Within DFT (r2SCAN), Ca3Ag4In (P4/mmm) is found to have an ω_p of 4.74 eV, an RMS Fermi velocity of 6.42 ×10⁵ m/s, a ρ_0λ product of 14.8 ×10⁻¹⁶ Ω m², a ħω_p,min of 4.49 eV, a Drude plasma energy (maximum over directions) of 5.20 eV and an electrical resistivity times electron mean free path (ρ·λ) for transport along the best axis of 11.5 ×10⁻¹⁶ Ω m².
Ta2ZrTe6 (C2/m, monoclinic) was studied in r2SCAN+rVV10, where its shear modulus equals 22.4 GPa, its Young's modulus E equals 54.4 GPa, its Poisson ratio equals 0.22, its crystal density equals 7.93 g cm⁻³, its incompressibility K equals 28.9 GPa and its Ranganathan–Ostoja-Starzewski anisotropy index equals 1.6.